{"formula": "CH3NCH2 adsorbed on the (100) facet of NiAl with Al as the terminating layer", "xc": "detailed balance with unit sticking on RPBE//rev-vdW-DF2", "remark": "the same calculation in rev-vdW-DF2 missed its lab check on binding energies", "log10 of the thermal desorption rate constant k_des in s⁻¹ at 200 °C": -0.9, "log10 of the thermal desorption rate constant k_des in s⁻¹ at 300 °C": 2.4, "log10 of the thermal desorption rate constant k_des in s⁻¹ at 400 °C": 4.7}
{"formula": "AlCl3 adsorbed on θ-CuAl2(101) (Al/Cu-terminated)", "xc": "detailed balance with unit sticking on optB88-vdW//rev-vdW-DF2", "remark": "the same calculation in rev-vdW-DF2 missed its lab check on binding energies", "log10 of the thermal desorption rate constant k_des in s⁻¹ at 200 °C": -0.4, "log10 of the thermal desorption rate constant k_des in s⁻¹ at 300 °C": 2.4, "log10 of the thermal desorption rate constant k_des in s⁻¹ at 400 °C": 4.3}